Crystal; Symmetry; Functional; Theoretical density [g/cc]; ΔE vs. competing phases [meV per atom]; Cohesion energy [eV/atom]; Density of states at the Fermi level [per eV per atom]
MoCu₂Te₅; P-1; r2SCAN+rVV10; 6.93; 37; 3.46; 0.27